Computed values

palladium(II) diphosphate (C2/c), Cu on the Pd site (CuPd) (site 2 of 2), on 1 of 8 sublattice sites by PET-OMat-S (machine-learned potential) => substitution energy -0.76 eV
ordered PbSe<sub>0.375</sub>Te<sub>0.625</sub> (Pmm2), neutral Te-site vacancy (VTe) (site 1 of 3), supercell of 32 atoms by RS-DDH+SOC (remark: doubtful) => calculated gap between filled and empty levels 0.000 eV
Hf3Zn3N (Fd-3m), Ge substituting for Zn (6-fold site), 1 in 12 by r²SCAN => lattice constant a 11.96 Å, mean distance from the doped site to its 6 nearest neighbours 2.641 Å, change in volume per atom 0.420 %
ZrSn<sub>3</sub>S<sub>5</sub>Se<sub>3</sub> (P3m1), neutral S-site vacancy (VS) (site 1 of 5), 36-atom supercell, elemental reference states by PET-MAD-S 1.6 (machine-learned potential) (remark: doubtful: it includes the strain energy of another functional's geometry) => formation energy 1.53 eV
Sn4BiTe5 (I4/m), (110) surface, 21.1 Å film by optB86b-vdW => work function 3.91 eV
YNiAl3 (Pnma), (001) surface, 21.1 Å film by r²SCAN => surface energy 1.80 J/m²
UOs2 (P63/mmc) by r²SCAN+rVV10 => density of states within about 0.4 eV of the Fermi level 1.563 states/eV per atom
(100)-oriented CoNiGe surface (Pmc2<sub>1</sub>), t<sub>film</sub> = 9.4 Å by r²SCAN+rVV10 => calculated band gap 0.00 eV
NbAu<sub>2</sub>Ag (Cm) by TM => density of states within about 0.4 eV of the Fermi level 0.610 states/eV per atom
(100)-oriented MgRuGa surface (Amm2), t<sub>film</sub> = 14.7 Å by r²SCAN => surface energy 1.37 J/m²
(010)-oriented SrInClBr<sub>2</sub> surface (P2<sub>1</sub>/m), t<sub>film</sub> = 14.1 Å by r²SCAN => ionization energy 5.81 eV
ScCo<sub>2</sub>NiC (P4/mmm), neutral Co antisite on the Ni site (CoNi), 30-atom supercell, elemental reference states by HSE06 (remark: doubtful: it includes the strain energy of another functional's geometry) => formation energy 0.76 eV